Computed values

With DFT-PBEsol, we obtain for L12 AuNi3 an elastic stiffness coefficient c12 of 176.5 GPa, an elastic stiffness coefficient c44 of 110.6 GPa, a largest local magnetic moment (spin contribution) of 0.529 μB, a ν_H of 0.331, a longitudinal acoustic velocity (polycrystalline average) of 4.956 km/s and a polycrystalline shear wave velocity of 2.492 km/s.